Calculated properties

Calculations on oxygen vacancy with incorporated hydrogen near the interface of amorphous SiO₂ on amorphous InGaZnO₄, model 2 (depth in a-SiO₂ = 1.7 Å, relative to interface 1) with HISS (remark: one site in one model; a metastable level in HSE06; the passivant doesn't stay bonded at the defect; a nearby site is lower; a lower state of another sort isn't counted; includes a wider rearrangement of the stack; its depth differs with its charge; the same calculation in HSE06 missed its lab check) yield a transition level above valence band of amorphous InGaZnO4 (+1/-1) of 3.01 eV.
Calculations on Hf substituting for Ga, with H added, near the a-Al₂O₃/a-InGaZnO₄ interface (depth in a-InGaZnO₄ = 3.8 Å, relative to interface 1) with DFT-r2SCAN (remark: one site in one model; one charge is only metastable; the glass itself may hold the carrier; includes a wider rearrangement of the stack; the same calculation in HSE06 missed its lab check) yield a transition level above valence band of amorphous InGaZnO4 (+2/0) of 2.40 eV.